First-principles data

At the r2SCAN level, Sr$_2$Au$_2$Al [C2/m] shows a formation energy of -0.70 eV/atom.